Computed values

r²SCAN gives monoclinic BiBaO₃ [C2/m, No. 12] a shortest distance from Bi to its first shell of neighbours of 2.132 Å and a longest distance from Bi to its first shell of neighbours of 2.305 Å.
PBE predicts that Bi [P4/nmm] (at 1.5 GPa) (remark: doubtful) has a shortest distance from Bi to its first shell of neighbours of 3.249 Å.
PBE+D3(BJ) gives Zn3Bi2S2Cl8 [C2/m] a shortest distance from Bi to its first shell of neighbours of 2.663 Å and a longest distance from Bi to its first shell of neighbours of 3.063 Å.
PBE predicts that V₂BiTaO₁₀ [Pm, No. 6] has a shortest distance from Bi to its first shell of neighbours of 2.058 Å and a longest distance from Bi to its first shell of neighbours of 2.316 Å.
PBE+D3(BJ) predicts that Bi₂IBr [Cm, No. 8] has a shortest distance from Bi to its first shell of neighbours of 2.948 Å and a longest distance from Bi to its first shell of neighbours of 3.109 Å.
r²SCAN predicts that perovskite BiSrO₃ has a shortest distance from Bi to its first shell of neighbours of 2.129 Å and a longest distance from Bi to its first shell of neighbours of 2.332 Å.
PBE+D3(BJ) predicts that BiNbBr8 [C2/m] has a shortest distance from Bi to its first shell of neighbours of 2.760 Å and a longest distance from Bi to its first shell of neighbours of 2.910 Å.
PBEsol predicts that SrCaCd4Bi4 [P2/m] has a shortest distance from Bi to its first shell of neighbours of 2.941 Å and a longest distance from Bi to its first shell of neighbours of 3.371 Å.
PBEsol predicts that BiSn₂Ni₃Cu [Cm, No. 8] has a shortest distance from Bi to its first shell of neighbours of 2.543 Å and a longest distance from Bi to its first shell of neighbours of 2.835 Å.
PBEsol predicts that Ni3Sn2Bi2 [C2/m] has a shortest distance from Bi to its first shell of neighbours of 2.597 Å and a longest distance from Bi to its first shell of neighbours of 2.796 Å.
PBE gives Bi₇As₃ [Cm, No. 8] a shortest distance from Bi to its first shell of neighbours of 2.818 Å and a longest distance from Bi to its first shell of neighbours of 3.593 Å.
PBEsol gives BiCo₂AuO₄ [C2/m, No. 12] a shortest distance from Bi to its first shell of neighbours of 2.343 Å and a longest distance from Bi to its first shell of neighbours of 2.343 Å.